Computed values

| compound | system | method | remark | result |
|---|---|---|---|---|
| EtCpH adsorbed on Al/Ir-terminated IrAl(110) | EtCpH: 1-ethylcyclopentadiene | RPBE//rev-vdW-DF2 | the same calculation in rev-vdW-DF2 missed its lab check | chemisorption or physisorption energy (negative if bound) -0.59 eV; formation energy relative to CH₄(g) and H₂(g) 7.35 eV |
| SiMe3(OMe) adsorbed on fluorinated monoclinic HfO2(-111), with 18.3 F per nm² | molecular adsorption, coverage 0.76 nm⁻² | HSE06-D3//r2SCAN+rVV10 | not checked against measurements; the surface is metastable, as it has a lower form; a bond of the surface opens | E_slab+ads − E_slab − E_ads,free -1.27 eV |
| SiMe3(NH2) adsorbed on α-cristobalite SiO2(101) with 4.9 single silanols per nm² | molecular adsorption, coverage 0.61 nm⁻² | ωB97M-V//r2SCAN+rVV10 | the same calculation in r2SCAN+rVV10 missed its lab check | E_slab+ads − E_slab − E_ads,free -0.83 eV |
| C2H6 adsorbed on fluorinated rutile TiO2(110), with 5.2 terminal F and 5.2 bridging F per nm² | coverage 0.87 per nm², intact | ωB97M-V//r2SCAN+rVV10 | not checked against measurements; depends on the slab's thickness; the surface is metastable, as it has a lower form | E_slab+ads − E_slab − E_ads,free -0.22 eV |
| CF₂ bound to hydroxylated bixbyite-phase Y₂O₃(111), areal density of bridging OH 3.1/nm² | molecular adsorption, coverage 0.52 nm⁻² | HSE06-D3//r2SCAN+rVV10 | not checked against measurements; at best metastable, as a reacted form is lower in r2SCAN+rVV10 | E_slab+ads − E_slab − E_ads,free -2.40 eV |
| MeOH adsorbed on bare β-Ga2O3(010) | coverage 0.73 per nm², intact | RPBE-D3//r2SCAN+rVV10 | the surface is metastable, as it has a lower form | E_slab+ads − E_slab − E_ads,free -1.50 eV |
| SiI₃CH₃/C54-TiSi₂(111) (Si-terminated) | - | optB88-vdW//rev-vdW-DF2 | the same calculation in rev-vdW-DF2 missed its lab check | chemisorption or physisorption energy (negative if bound) -0.77 eV; formation energy referenced to gas-phase CH₄, SiH₄, HI and H₂ -2.78 eV |
| SiCl₄ adsorbed on silicon (100)-(2×1) terminated with one H per dimer atom | molecular adsorption, coverage 0.85 nm⁻² | RPA@PBEsol//r2SCAN+rVV10 | not checked against measurements | E_slab+ads − E_slab − E_ads,free -0.25 eV |
| Ru(dmbd)(CO)3 adsorbed on Ru(10-15) | dmbd: 2,3-dimethylbutadiene | r2SCAN+rVV10//rev-vdW-DF2 | the same calculation in rev-vdW-DF2 missed its lab check | chemisorption or physisorption energy (negative if bound) -4.77 eV; formation energy referenced to solid Ru and gas-phase CH₄, H₂O and H₂ 7.88 eV |
| Ru(acac)3 on an unpassivated Mo(110) surface | molecular adsorption, coverage 0.65 nm⁻² | vdW-DF2 | the same calculation in r2SCAN+rVV10 missed its lab check; partly dissociated, with a bond stretched by over 18%; at best metastable, as a reacted form is lower in r2SCAN+rVV10 | E_slab+ads − E_slab − E_ads,free -3.49 eV |
| MeOH adsorbed on hydroxylated wurtzite ZnO(0001), with 5.6 bridging OH per nm² | molecular adsorption, coverage 0.92 nm⁻² | RPBE-D3//r2SCAN+rVV10 | not checked against measurements; the slab has an unscreened polarization field; a bond of the surface opens | E_slab+ads − E_slab − E_ads,free -1.24 eV |
| H atom adsorbed on an otherwise clean α-Al₂O₃(0001) slab | 0.73/nm² coverage | HSE06-D3//r2SCAN+rVV10 | not checked against measurements | E_slab+ads − E_slab − E_ads,free -1.14 eV; ΔE_ads relative to ½ H₂(g) 1.13 eV |
| Si(nPr)(OMe)3 adsorbed on 4H-SiC(0001), with one OH on each top Si atom | coverage 0.56 per nm², intact | ωB97M-V//r2SCAN+rVV10 | not checked against measurements; an idealized termination | E_slab+ads − E_slab − E_ads,free -0.87 eV |
| PH₃ on unpassivated, bare W(110) | molecular adsorption, coverage 0.88 nm⁻² | vdW-DF2 | the same calculation in r2SCAN+rVV10 missed its lab check; at best metastable, as a reacted form is lower in r2SCAN+rVV10 | E_slab+ads − E_slab − E_ads,free -0.94 eV |
| N₂H₄/TiN(100), clean surface | molecular adsorption, coverage 0.86 nm⁻² | RPBE | the same calculation in r2SCAN+rVV10 missed its lab check; the program warned about an electronic state | E_slab+ads − E_slab − E_ads,free -0.44 eV |
| Rh(Me-amd)(CO)2 adsorbed on Rh(111) precovered with 23.5 B per nm² | 1.57 nm² cell, Me-amd: N,N'-dimethylacetamidinate | r2SCAN+rVV10//rev-vdW-DF2 | the same calculation in rev-vdW-DF2 missed its lab check on clean surfaces; the surface itself rearranges; an adsorbed state may be short-lived; the layer has a lower arrangement that the search missed; the search may have missed a lower arrangement of the layer; the slab's lower magnetic state isn't used | chemisorption or physisorption energy (negative if bound) -3.10 eV |
| benzotriazole adsorbed on bare RuO2(110) | coverage 0.85 per nm², intact | r2SCAN+rVV10 | this method missed its lab check; the slab's magnetism is unchecked; the slab's magnetism is probably much exaggerated; at best metastable, as a reacted form is lower in r2SCAN+rVV10 | E_slab+ads − E_slab − E_ads,free -2.24 eV |